First-principles data

HSE06 hybrid DFT gives Mo2Mn2VCo in C2/m a V/N of 12 Å^3/atom.

HSE06 hybrid DFT gives the (100) surface of Zr2TaSi2 in P4/mbm (17.1 Å film) an electron work function of 3.7 eV.